compound  case  functional  bond length d(C-O) [Å]  bond length d(C-Co) [Å]  bond length between adsorbate C and surface N [Å]  height above the topmost non-hydrogen atom of the adsorbate-free surface [Å]
clean GaN(10-10) surface  C atom (bonded to O and Co, and to N of the surface) of intact adsorbed CoCp(CO)2, coverage 1.01 per nm²  r²SCAN+rVV10  1.26  1.93  1.38  1.2